| compound | symmetry | system | functional | result |
|---|---|---|---|---|
| Ta2Nb4C3N3 | P3m1 | - | DFT (PBEsol) | electronic DOS in a window of about ±0.4 eV centered on the Fermi energy 0.391 states/eV per atom |
| Ti4SSe6Te | No. 156 | - | PBE+D3(BJ) | electronic DOS in a window of about ±0.4 eV centered on the Fermi energy 0.373 states/eV per atom |
| arsenopyrite-type cobalt diantimonide | - | +1% equibiaxial strain in (001) | DFT (PBE) | electronic DOS in a window of about ±0.4 eV centered on the Fermi energy 0.274 states/eV per atom |
| W3MoB8 | P3m1 | +1.12% shear strain between [11-20] and [1-100] | DFT (PBE) | electronic DOS in a window of about ±0.4 eV centered on the Fermi energy 0.284 states/eV per atom; E(ε) − E(0) 0.814 meV per atom; τ_shear 2.541 GPa |